r2SCAN predicts that an O atom (bonded to 1 In, 1 Ga and 2 Zn; 3.50 Å from the defect) at an O vacancy with one H 3.6 Å away (charge -1; as H on metal; the missing O was bonded to 2 In and 2 Zn; the metals nearest to the vacant site are In at 1.8 Å, In at 2.1 Å, Zn at 2.3 Å, Zn at 2.4 Å and In at 3.5 Å) in amorphous multicomponent oxide with In, Ga and Zn cations in a mole ratio of 1:1:4 (remark: such values missed their lab check; a learned potential made the glass; it may ionize in a larger cell; metals trap two of the electrons, and in HSE06 such forms are almost never as stable as charge +1) has a ¹⁷O quadrupolar coupling constant C_Q of 2.62 MHz and an asymmetry parameter η of the electric field gradient tensor of 0.69.
HSE06 on r2SCAN+rVV10 geometries predicts that Ti-doped t-Hf₀.₅Zr₀.₅O₂ (P42/nmc, 12.5% Ti on cation sites) (clamped to the polar phase's (001) plane at -2% biaxial strain, in its own lowest orientation, one quasi-random Hf14Zr14Ti4O64 cell) (remark: the same calculation in r2SCAN+rVV10 missed its lab check; the tetragonal cell is distorted, and is tetragonal only on average) has a total energy difference with respect to the Pca2_1 ferroelectric film of -8.2 meV per formula unit.
rev-vdW-DF2 with HSE06 band edges predicts that the silver interstitial in zinc-blende boron arsenide (with the pure elements as reservoirs) (remark: a lower state may be missing; not checked against measurements) has a defect formation energy with E_F halfway between the VBM and CBM of 6.36 eV and a thermodynamically stable charge state at E_F = E_VBM + E_g/2 of 1 e.
DD-r2SCAN predicts that a zirconium–carbon defect pair (Zr_Si–C_O) in α-quartz silicon dioxide in P3₂21, No. 154 (in its lowest form at each charge) (remark: depends on the cell's size; not checked against measurements) has a lowest principal value of the elastic dipole tensor for q = +2, E_F = E_VBM (positive = expansive) of -18.4 eV, an elastic dipole P_mid (intermediate eigenvalue, positive for outward expansion of the crystal), charge +2, E_F = VBM of 3.0 eV and a maximum eigenvalue of the elastic dipole tensor P_ij for q = +2 and E_F = E_VBM (positive = expansive) of 17.8 eV.
LAK with a full core hole on r2SCAN geometries gives an O atom (neighbours Ga at 1.90 Å (which has 4 O), Zn at 1.99 Å (4 O), Zn at 2.15 Å (5 O), Zn at 2.21 Å (4 O); 2.55 Å from the defect) at an O vacancy (charge 0; the missing O was bonded to 2 Ga and 1 Zn; nearest metals Zn at 1.5 Å, Ga at 1.6 Å, Ga at 2.5 Å, Zn at 3.0 Å and Ga at 3.3 Å) in amorphous gallium zinc oxide with an atomic Ga:Zn ratio of 1:1 (1 eV broadening, energy scale calibrated to ZnO's measured peak) (remark: such values missed their lab check; a learned potential made the glass) an O K-edge onset energy (σ = 0.25 Mb) of 531.77 eV, a centre of gravity of the oxygen K-edge X-ray absorption spectrum over 528–548 eV of 538.31 eV, an O K-edge NEXAFS peak position (1st of 3) of 533.0 eV, an energy of the 2nd of 3 peaks in the O K-edge XANES of 535.1 eV and an O K-edge XAS peak energy E_peak (3rd of 3) of 544.3 eV.
rev-vdW-DF2 gives Rh(chd)(ads) → Rh(ads) + chd(ads) on Rh(100) (chd: 1,3-cyclohexadiene) (remark: this method puts whole depositions too far uphill) a Δ_rE for separately adsorbed species of -0.10 eV.
harmonic transition-state theory on RPBE//rev-vdW-DF2 gives W(CH₃)(CH)* → W(CH)* + CH₃* on W(110) a decadic logarithm of the forward rate coefficient in s⁻¹ at 200 °C of 5.5, a decadic logarithm of the forward rate coefficient in s⁻¹ at 300 °C of 6.7, a decadic logarithm of the forward rate coefficient in s⁻¹ at 400 °C of 7.6 and a base-10 logarithm of the per-site reverse rate constant in s⁻¹ at 300 °C and unit coverages of 8.8.
optB88-vdW on rev-vdW-DF2 geometries gives an ordered monolayer of the sulfonic acid C8H18O3S (R-SO3H → RSO3* + H*, R = octyl, H* on a surface anion) on uncoated AlN(101̄0) substrate (remark: this kind of calculation missed its lab check) a surface density that minimises the energy per adsorbed molecule (2.59, 3.24 and 4.32 compared) of 3.24 molecules/nm².
LAK on r2SCAN geometries predicts that an In atom (with a share of the trapped electrons; neighbours O at 2.11, 2.12, 2.17 and 2.20 Å; nearest metal Zn at 2.60 Å; 2.17 Å from the defect) at an O vacancy with one H 3.7 Å away (charge -1; as H on metal; the missing O was bonded to 1 In, 1 Ga and 2 Zn; the metals nearest to the vacant site are Zn at 1.6 Å, In at 2.0 Å, In at 2.2 Å, Zn at 2.3 Å and Ga at 3.0 Å) in amorphous multicomponent oxide with In, Ga and Zn cations in a mole ratio of 4:2:3 (remark: such values missed their lab check, which had only other elements; a learned potential made the glass; it may ionize in a larger cell; metals trap two of the electrons, and in HSE06 such forms are almost never as stable as charge +1) has a C_Q (e²qQ/h) of ¹¹⁵In of -188 MHz and an asymmetry parameter η of the electric field gradient tensor of 0.28.
r2SCAN+rVV10 gives a polar Pca2_1 ZrO₂(001) slab between the Ti faces of two TiN(111) electrodes shorted together (8 cation planes thick, rock-salt TiN strained to fit the film, abrupt single-domain model, polarization counted from cubic fluorite, with 1/2 H added for each outermost cation at its top interface, polarized toward the top interface, planes counted from the interface that the polarization points away from) (remark: not checked against measurements) a DOS(E_F) of cation plane 7 of 0.059 per eV per cation and a DOS(E_F) of cation plane 8 of 0.30 per eV per cation.
r2SCAN predicts that diffusion of the pair of substitutional Cu and a vacancy on Al sites along the Σ3 (111)[11̄0] symmetric tilt grain boundary in CsCl-type IrAl (remark: not checked against measurements) has a migration energy barrier in the [11̄0] direction of 1.12 eV, a migration energy barrier in the [112̄] direction of 1.12 eV, a lowest-direction migration energy relative to bulk of -1.49 eV and a migration barrier in the easiest direction minus the bulk's, plus the segregation energy of 1.15 eV.
r2SCAN predicts that a Zn atom (neighbours O at 1.91, 1.96 and 2.04 Å; H at 1.72 Å; nearest metal Zn at 2.76 Å; 1.72 Å from the defect) at an O vacancy holding two H (charge 0; as two H on metals; the missing O was bonded to 1 In, 1 Ga and 2 Zn; nearest metals Zn at 1.9 Å, Zn at 2.0 Å, In at 2.2 Å, Ga at 2.3 Å and Ga at 3.6 Å) in amorphous multicomponent oxide with In, Ga and Zn cations in a mole ratio of 1:4:1 (remark: such values missed their lab check; a learned potential made the glass; includes a lasting rearrangement of the glass) has a zinc-67 quadrupolar coupling C_Q of -20.8 MHz and an asymmetry parameter η of the electric field gradient tensor of 0.80.
r2SCAN gives Hf_Mg-doped MgZnO₂ (Pmc21) at 12.5% site fraction, 2.6×10²¹ Hf/cm³ (ordered alloy, periodic array of neutral dopants, at the undoped r2SCAN lattice, site symmetry m, no spin-orbit coupling) (remark: not checked against measurements) a calculated undoped band-gap energy E_g0 of 2.657 eV.
TASK on r2SCAN+rVV10 geometries gives γ-InSe (R3m) doped with P on 6.25% of the Se sites (1.1×10²¹ cm⁻³) (bulk layered crystal, periodic array of neutral dopants, site beside 3 In (in its layer's lower half, along z), at the undoped r2SCAN+rVV10 lattice, site symmetry 3m, no spin-orbit coupling) (remark: the same calculation in HSE06 missed its lab check; another form is close in energy, and other methods may prefer it) a calculated bandgap shift upon doping, measured between the host-like band edges of -0.160 eV.
LAK on r2SCAN geometries predicts that an O atom (bonded to 1 In and 2 Ga; 2.85 Å from the defect) at interstitial H (charge -1; as a hydroxyl; nearest metals Ga at 2.5 Å, Ga at 2.6 Å, Ga at 2.8 Å, Ga at 3.0 Å and Ga at 3.2 Å) in amorphous indium gallium oxide with an atomic In:Ga ratio of 1:5 (remark: such values missed their lab check; a learned potential made the glass; metals trap two of the electrons, and in HSE06 such forms are almost never as stable as charge +1; includes a lasting rearrangement of the glass) has a ¹⁷O quadrupolar coupling constant C_Q of 4.76 MHz.
r2SCAN+rVV10 predicts that one NH3 molecule in SiOₓ glass (x = 1.75, simulated as Si₄₀O₇₀) (at one cell's bottleneck, in a ring of 7 Si and 6 O atoms, centred 2.39 Å from the nearest atom of the undisturbed glass, closest contact H to O 2.02 Å, at the transition state) (remark: the glass is a bond-switching model) has a harmonic wavenumber ν̃ of the highest-frequency guest mode in a rigid glass matrix of 3660 cm⁻¹, a harmonic wavenumber ν̃ of the 2nd highest guest mode in a rigid glass matrix of 3580 cm⁻¹, a 3rd highest harmonic frequency of the guest (host atoms fixed) of 3470 cm⁻¹, a rigid-host harmonic frequency ω of guest mode 4 (in descending order of frequency) of 1660 cm⁻¹, a rigid-host harmonic frequency ω of guest mode 5 (in descending order of frequency) of 1640 cm⁻¹ and a rigid-host harmonic frequency ω of guest mode 6 (in descending order of frequency) of 1160 cm⁻¹.